DFT results

Calculations on the Ca–H complex (Ca_Hf–H_i) in baddeleyite-type HfO2 (overall spin moment 1 μB when the defect charge is -2, 0 μB when it is -3, metastable arrangement when it is -2) with HSE06 (remark: one charge is never the lowest (negative U); the pair isn't bound at some charges; such values missed their lab check) yield a Franck–Condon relaxation energy in charge state -2 after a vertical transition from charge state -3 of 1.68 eV, a Huang–Rhys factor in charge state -2, starting from the geometry of charge state -3 of 55, an accepting-mode phonon energy ħΩ for charge state -2, along the -2/-3 configuration coordinate of 27 meV, a Franck–Condon relaxation energy in charge state -3 after a vertical transition from charge state -2 of 2.25 eV, a Huang–Rhys factor in charge state -3, starting from the geometry of charge state -2 of 59 and an accepting-mode phonon energy ħΩ for charge state -3, along the -2/-3 configuration coordinate of 35 meV. Calculations on Ta on Al's site in α-Al2O3 in R-3c (net spin 0 μB at charge +2 and 1 μB at charge +1) with HSE06 (remark: such values missed their lab check) yield a Franck–Condon relaxation energy in charge state +2 after a vertical transition from charge state +1 of 1.22 eV, a Huang–Rhys factor in charge state +2, starting from the geometry of charge state +1 of 15, an accepting-mode phonon energy ħΩ for charge state +2, along the +2/+1 configuration coordinate of 71 meV, a Franck–Condon relaxation energy in charge state +1 after a vertical transition from charge state +2 of 1.23 eV, a Huang–Rhys factor in charge state +1, starting from the geometry of charge state +2 of 16 and an accepting-mode phonon energy ħΩ for charge state +1, along the +2/+1 configuration coordinate of 70 meV. With DD-r²SCAN, we obtain for interstitial F in α-quartz SiO2 in P3221 (net spin 1 μB at charge 0 and 0 μB at charge -1) (remark: such values missed their lab check) a Franck–Condon relaxation energy in charge state 0 after a vertical transition from charge state -1 of 1.94 eV, a Huang–Rhys factor in charge state 0, starting from the geometry of charge state -1 of 73, an accepting-mode phonon energy ħΩ for charge state 0, along the 0/-1 configuration coordinate of 23 meV, a Franck–Condon relaxation energy in charge state -1 after a vertical transition from charge state 0 of 2.67 eV, a Huang–Rhys factor in charge state -1, starting from the geometry of charge state 0 of 59 and an accepting-mode phonon energy ħΩ for charge state -1, along the 0/-1 configuration coordinate of 42 meV.